Computed values

We ran HSE06 (our DFT code, free layers: 3, k points: 12, layers: 6) on O adsorbed on monolayer Mo on Tc(0001) and found that its O adsorption energy at 1/4 ML is -4.49 eV and its change in work function at 1/4 ML is 0.04 eV.
When the Σ5(310) symmetric tilt grain boundary in Rh with Cl on the large-volume substitutional site is calculated with r2SCAN (our DFT code, on a learned potential's structure), the specific resistance is 0.761 fΩ m².
When the formation of H<sub>3</sub>Si–GaH–Cl by insertion of GaH into H<sub>3</sub>Si–Cl is calculated with CCSD(T) (Psi4, basis: cc-pV(T+d)Z), the reaction energy is -106.68 kJ/mol.
When the a-Ti<sub>0.50</sub>Si<sub>0.50</sub>/Si contact with Si-site S in the film (wide sample #9, site #1, neighbors 2 × Ti, 2 × Si) is calculated with HSE06 (VASP, unrelaxed, spin: True), the segregation energy from the bulk is -1.76 eV and the shift of the electron barrier is -0.109 eV.
When In for Si in plane 1 (site 5, with 3 Ti and 2 Si as neighbours) at a contact of amorphous Ti0.50Si0.50 on Si, wide sample 4 is calculated with r²SCAN, the volume added by the dopant is 10.2 Å³, the energy left once the dopant is taken out is 0.00075 eV and the volume change left once the dopant is taken out, in size is 0.037 Å³.
We ran r2SCAN (VASP) on surface oxygen on a monolayer Pd film on Ru(0001) after 1 × 10⁻⁶ Torr·s of O<sub>2</sub> at 700 K and found that its adsorption energy of the last O atoms is -0.91 eV and its mean O adsorption energy is -0.91 eV.
When oxygen diffusion via O–Si⁴⁺–O around site 123 of amorphous SiO<sub>2</sub> model A (Si–O–Si bond angles of 155° and 147°) is calculated with HSE06, the energy change in the hop is 0.02 eV and the migration barrier is 1.91 eV.
When Sb for Ge in plane 5 (site 3, with 3 Ge and 1 Si as neighbours) at a contact of amorphous Ti0.50(Si,Ge)0.50 on Si0.5Ge0.5, sample 9 is calculated with HSE06 with spin–orbit coupling, the segregation energy from the bulk is -0.28 eV and the shift of the electron barrier is -0.960 eV.
We ran r²SCAN on the Ru (10-11) grain boundary with O at interstitial site 1 and found that its excess volume is 0.598 Å and its specific resistance is 0.827 fΩ m².
When Li hopping along O-Si⁴⁺-O at a Si(001)/SiO2 interface, model A (around 30: Si-O-Si 161° and 154°) at +1.0% strain with charge +1 is calculated with HSE06 (VASP, on relaxed structures, cutoff ev: 600, force limit: 0.02), the migration barrier is 0.94 eV.
When a Σ = 9 (114) CSL boundary in tungsten (second configuration) doped with Cl interstitially at site 2 and substitutionally at the spacious host site is calculated with r2SCAN (our DFT code, on a learned potential's structure, mesh ang: 24), the segregation energy per defect is -2.69 eV.
We ran HSE06 (CP2K, on a learned potential's structure) on the silicon atom jump along Si(0)–Si(II)–O at entry 30 (2.35 Å Si–Si bond, 144° Si–O–Si angle) of a rough interface between Si(001) and SiO<sub>2</sub> and found that its formation energy relative to the atom in crystalline Si is 5.01 eV.
When the sulfur jump along Si(IV)-O-Si(IV) in amorphous SiO<sub>2</sub> model A (across bridge 28, Si-O-Si bond angle of 140°) is calculated with HSE06 (CP2K, on relaxed structures, auxiliary basis: admm-tz2p, cutoff ry: 1200, force limit: 0.02), the migration barrier is 0.78 eV.
We ran the mean of r2SCAN and BEEF-vdW on oxygen on +3%-strained Cu_ML/Rh(111) and found that its O adsorption energy at 1/4 ML is -2.02 eV, its O adsorption energy from 1/4 to 1/2 ML is -1.03 eV, its O adsorption energy from 1/2 to 1 ML is 0.35 eV, its change in work function at 1/4 ML is 0.92 eV, its upright O vibration at 1/4 ML is 391 cm⁻¹ and its energy of swapping the top two layers under oxygen is 0.071 eV/atom.
When the Si(110)/SiO<sub>2</sub> interface (model A, +4.0% strain) with C hopping along the O–Si⁴⁺–O segment around site 8 (Si–O–Si bond angles: 129°, 153°) is calculated with HSE06 (CP2K, on relaxed structures, mesh: 1, relaxer: hse06), the energy change in the hop is -0.250 eV.
When a Σ7(123) W GB whose interstitial site 1 is occupied by N is calculated with r2SCAN (CP2K, on a learned potential's structure, f shell: True, mesh ang: 28, transmission mesh ang: 130), the specific resistance is 1.284 fΩ m².
When the O/Al(111) system at an applied strain of -4.8% is calculated with RPA (GPAW, cutoff ev: 600, free layers: 2, k points: 12, layers: 4), the O adsorption energy from 1/2 to 1 ML is -4.43 eV.
We ran r2SCAN (CP2K, relaxed, force limit: 0.13, mesh: 1) on boron migrating along the Si(0)-Si(III)-O linkage at the interface between (001) silicon and SiO<sub>2</sub> (model A, entry 5, 2.33 Å Si-Si bond, 131° Si-O-Si angle, total charge +1) and found that its energy change in the hop is 0.370 eV.
We ran BEEF-vdW (Quantum ESPRESSO, free layers: 2, k points: 12, layers: 4) on oxygen on a monolayer of Pt on Pd(111) at +2% strain and found that its O adsorption energy from 1/2 to 1 ML is 0.34 eV.
We ran r²SCAN on the indium dopant replacing germanium at site 3 of atomic plane 4 (coordinated by 2 Ge and 2 Si) at the interface between Si<sub>0.5</sub>Ge<sub>0.5</sub> and amorphous Ti<sub>0.50</sub>(Si,Ge)0.50, sample 10 and found that its volume added by the dopant is 4.31 Å³, its energy left once the dopant is taken out is 0.00085 eV and its volume change left once the dopant is taken out, in size is 0.62 Å³.
When B for Si in plane 5 (site 1, with 4 Si as neighbours) at a contact of amorphous Ti0.50Si0.50 on Si, sample 5 is calculated with HSE06 with spin–orbit coupling, the segregation energy from the bulk is -0.83 eV and the shift of the electron barrier is 0.978 eV.
When a Σ19(331) grain boundary in Cu with O in hole 1 and O in hole 2 is calculated with r2SCAN (CP2K, on a learned potential's structure, mesh ang: 28, transmission mesh ang: 130), the specific resistance is 0.659 fΩ m².
We ran LDA (CP2K, unrelaxed, basis: double-ζ polarised, grid ry: 600, mesh ang: 28, reach ang: 12, transmission mesh ang: 130) on Ru (10-14) GB structure 2 with C_i at site 2 and found that its specific resistance is 0.425 fΩ m².
When oxygen on +8%-strained Ru_ML/Ir(111) is calculated with RPA (VASP), the O adsorption energy at 1/4 ML is -3.00 eV and the O adsorption energy from 1/4 to 1/2 ML is -2.45 eV.
When an atom of arsenic inserted among 1 Hf and 5 Si neighbours in a void of the amorphous Hf<sub>0.50</sub>Si<sub>0.50</sub> contact film on Si (sample no. 4, site no. 3) is calculated with HSE06 with spin–orbit coupling, the segregation energy from the bulk is -1.11 eV and the shift of the electron barrier is -0.164 eV.
We ran HSE06 (VASP, on relaxed structures, arrangements: 3, test path: True) on Si migration along the Si⁰–Ge–O pathway (Ge substituted for Si³⁺) at the Si(110)/SiO<sub>2</sub> interface (model D, entry 28, Si–Si distance 2.34 Å, Si–O–Si angle 139°) and found that its migration barrier is 0.88 eV.
We ran PET-MAD (a learned potential) on a Σ5(210) grain boundary in Cu with C in hole 1 and C in hole 2 and found that its segregation energy per defect is -1.11 eV, its boundary energy is -1.53 J/m² and its excess volume is 1.18 Å.
When a Σ5(210) GB in Mo is calculated with r2SCAN (CP2K, on a learned potential's structure, mesh ang: 28, transmission mesh ang: 130), the specific resistance is 0.853 fΩ m².
We ran CCSD(T) (Psi4, basis: cc-pV(T+d)Z) on gas-phase H<sub>2</sub>(H<sub>3</sub>SiO)Si–OSiF<sub>3</sub> and found that its reaction energy with a CF radical is -0.983 eV.
When O2 on Pt(111) at +2% strain, with oxygen at 1/4 ML is calculated with BEEF-vdW (VASP, free layers: 2, k points: 12, layers: 4, spin orbit: True), the O2 dissociation barrier is 0.37 eV, the O2 dissociative adsorption energy is -1.11 eV and the work function before O2 arrives is 6.00 eV.
We ran r2SCAN (CP2K, on a learned potential's structure, mesh ang: 28, transmission mesh ang: 130) on the B-doped W Σ5(310) GB (interstitial site 1) and found that its specific resistance is 2.159 fΩ m².
When the boron dopant replacing germanium at site 2 of atomic plane 2 (coordinated by 2 Ge and 2 Si) at the interface between Si<sub>0.5</sub>Ge<sub>0.5</sub> and amorphous Ti<sub>0.62</sub>(Si,Ge)0.38, sample 1 is calculated with HSE06 with spin–orbit coupling, the segregation energy from the bulk is -0.35 eV and the shift of the electron barrier is 0.238 eV.